PW91 predicts that Al<sub>6</sub>As<sub>2</sub>PSb<sub>3</sub> (space group Cm) (remark: doubtful: it includes the strain energy of another functional's geometry) has an energy of mixing from Al2AsSb and Al2PSb in the R3m structure of -0.527 meV/atom.